{"compound": "substrate-free cubic CeO2 film (Fm-3m fluorite phase, (100) orientation, 6 cation layers)", "system": "with 1 HCl taken up on each face per 29 Å² cell", "method": "HSE06 on r2SCAN+rVV10 geometries", "remark": "not checked against measurements; sensitive to the arrangement of H; the k-mesh can miss a band edge", "EA (bulk band edge, mean of both faces) [eV]": 5.46}
{"compound": "unsupported (110) slab of rutile GeO2 (space group P42/mnm) containing 4 cation layers", "system": "2×1 cell, with 2 HF taken up on each face per 36 Å² cell", "method": "r2SCAN+rVV10", "remark": "not checked against measurements; sensitive to the arrangement of H; the k-mesh can miss a band edge", "EA (bulk band edge, mean of both faces) [eV]": 5.69}
{"compound": "polar o-phase (Pca21) Hf0.5Zr0.5O2 (111) film with 5 layers of metal ions and vacuum on both sides", "system": "polar axis c, Hf and Zr in alternate planes, with 4 H2O taken up on each face and 1 × (H⁺ taken off on the positive face and H⁺ added on the negative face) per 45 Å² cell", "method": "one-shot HSE06 on r2SCAN+rVV10 orbitals and geometries", "remark": "not checked against measurements; some molecules are loosely bound and turn easily; sensitive to the arrangement of H; the k-mesh can miss a band edge", "E_ea (positively polarised face) [eV]": 1.50}
{"compound": "a free-standing (101) film of 8 cation layers cut from polar orthorhombic (Pca21) ZrO2", "system": "polar axis c, with 5 H2O taken up on each face per 37 Å² cell", "method": "r2SCAN+rVV10", "remark": "not checked against measurements; it may have no barrier to the lower form; some molecules are loosely bound and turn easily; sensitive to the arrangement of H; only metastable; the k-mesh can miss a band edge", "electron affinity E_vac − E_C (bulk E_C, surface with positive bound polarization charge) [eV]": 0.52}
{"compound": "a free-standing (111) film of 2 cation layers cut from polar orthorhombic (Pca21) HfO2", "system": "polar axis c, with 4 × (O replaced by 2 F) on each face per 45 Å² cell", "method": "r2SCAN+rVV10", "remark": "not checked against measurements; it may have no barrier to the lower form; only metastable; the k-mesh can miss a band edge", "electron affinity E_vac − E_C (bulk E_C, surface with positive bound polarization charge) [eV]": 4.85, "electron affinity from the bulk CBM at the negative polar surface [eV]": 5.26}